WMoSi2 (space group P4mm), Mn substituting for Mo, 1 in 8
functional: r²SCAN+rVV10
density of states within about 0.4 eV of the Fermi level: 0.328 states/eV per atom

Au5Sn (space group R32), Mn substituting for Au (next to 9 Au and 3 Sn), 1 in 20
functional: PBEsol+SOC
remark: doubtful
density of states within about 0.4 eV of the Fermi level: 0.317 states/eV per atom
net spin moment of the cell: 4.652 μB

calcite-type TiBO3 (space group R-3c), Mn substituting for Ti, 1 in 8
functional: LDA
density of states within about 0.4 eV of the Fermi level: 0.506 states/eV per atom
spin polarisation near the Fermi level: 81.29 %
net spin moment of the cell: 11.04 μB
largest spin moment on one atom: 4.362 μB

SnZr3 (space group Pm-3m)
functional: rMS-RPBEl
density of states within about 0.4 eV of the Fermi level: 1.206 states/eV per atom

monoclinic V6C5 (space group C2/m)
functional: vdW-DF-cx
density of states within about 0.4 eV of the Fermi level: 0.482 states/eV per atom

Ru2ZnCa7O12 (space group R32)
functional: r²SCAN
remark: doubtful
density of states within about 0.4 eV of the Fermi level: 0.170 states/eV per atom

BiIn3Ag2 (space group Fmm2)
functional: PBEsol
density of states within about 0.4 eV of the Fermi level: 0.405 states/eV per atom

Cr23C6 (space group Fm-3m), Mo replacing Cr (3-fold site), 1 in 23
functional: HSE06
density of states within about 0.4 eV of the Fermi level: 0.487 states/eV per atom

Fe3Pd5 (space group Cmmm)
functional: r²SCAN
density of states within about 0.4 eV of the Fermi level: 0.691 states/eV per atom
spin polarisation near the Fermi level: -62.40 %
largest spin moment on one atom: 3.450 μB

InAuNi2 (space group P4/mmm), Ag replacing Au, 1 in 8
functional: HSE06
remark: doubtful: the average over energy may be far from the value at the Fermi level itself, and can even change the other way
density of states within about 0.4 eV of the Fermi level: 0.256 states/eV per atom

NbW7 (space group P4/mmm), Cr substituting for Nb, 1 in 4
functional: HSE06
density of states within about 0.4 eV of the Fermi level: 0.307 states/eV per atom

In5Sc3 (space group Cmmm), neutral In-site vacancy (site 3 of 3), 32-atom cell
functional: r²SCAN+SOC
density of states within about 0.4 eV of the Fermi level: 0.611 states/eV per atom

Pd3NiY4Si2 (space group Cm)
functional: MS-B86bl
density of states within about 0.4 eV of the Fermi level: 0.629 states/eV per atom

TaMo3Se8 (space group P-6m2), Bi substituting for Se (site 3 of 4), 3.12% Bi
functional: vdW-DF-C09
density of states within about 0.4 eV of the Fermi level: 0.300 states/eV per atom

La4GeAs2 (space group I-42d), Pb replacing Ge, 1 in 4
functional: MS-PBEl
density of states within about 0.4 eV of the Fermi level: 0.766 states/eV per atom

GaSc3N (space group Pm-3m)
functional: r²SCAN+SOC
density of states within about 0.4 eV of the Fermi level: 0.424 states/eV per atom

NiPt3Fe8 (space group Pmmm), neutral Pt-site vacancy (next to 10 Fe and 2 Ni), 48-atom cell
functional: PBEsol
density of states within about 0.4 eV of the Fermi level: 1.113 states/eV per atom
spin polarisation near the Fermi level: -32.16 %
net spin moment of the cell: 91 μB
largest spin moment on one atom: 2.752 μB

Zr10Si7 (space group P-31m), Hf substituting for Zr (site 1 of 3), 1 in 30
functional: PBEsol
density of states within about 0.4 eV of the Fermi level: 0.612 states/eV per atom

Cu4GaGe (space group Imma), Pt substituting for Cu (next to 7 Cu, 4 Ga and 1 Ge), 12.5% Pt
functional: BEEF-vdW
density of states within about 0.4 eV of the Fermi level: 0.274 states/eV per atom

V2U (space group Fd-3m)
functional: TPSS
remark: doubtful: the average over energy may be far from the value at the Fermi level itself, and can even change the other way
density of states within about 0.4 eV of the Fermi level: 1.762 states/eV per atom

ZnB2CrO6 (space group R-3), neutral Zn-on-Cr antisite, 40-atom cell
functional: r²SCAN
density of states within about 0.4 eV of the Fermi level: 0.241 states/eV per atom
spin polarisation near the Fermi level: 82.73 %
net spin moment of the cell: 4 μB
largest spin moment on one atom: 1.714 μB

ZnPt9La3B2 (space group P-3m1), Cl replacing B, 1 in 4
functional: rev-vdW-DF2
density of states within about 0.4 eV of the Fermi level: 0.275 states/eV per atom

Sr2Pd4AuGa3 (space group P-4m2), neutral Au interstitial, 30-atom cell
functional: r²SCAN
remark: doubtful: a label or description may not fit the structure that was computed
density of states within about 0.4 eV of the Fermi level: 0.409 states/eV per atom

Ir3Hf5 (space group P6_3/mcm)
functional: MN12-L
density of states within about 0.4 eV of the Fermi level: 0.825 states/eV per atom